Calculated properties

compound & functional & remark & result \\
\hline
gas-phase reaction SiF3(NCO) → SiF3 + NCO & PBE0-D3(BJ) & not checked against measurements & bond dissociation enthalpy, ΔH_298 519.9 kJ/mol; reaction entropy change at 298 K, 1 bar 157 J/(mol K) \\
gas-phase reaction AlCl2(OH) → AlCl(OH) + Cl & ωB97M(2)//PBE0-D3(BJ) & not checked against measurements & bond dissociation enthalpy, ΔH_298 485.8 kJ/mol \\
gas-phase reaction Zr(NEt2)4 → Zr(NEt2)3 + NEt2 & r²SCAN-D4//PBE0-D3(BJ) & not checked against measurements & bond dissociation enthalpy, ΔH_298 336.9 kJ/mol \\
gas-phase reaction LaBr3 → LaBr2 + Br & r²SCAN-D4//PBE0-D3(BJ) & not checked against measurements & bond dissociation enthalpy, ΔH_298 454.2 kJ/mol \\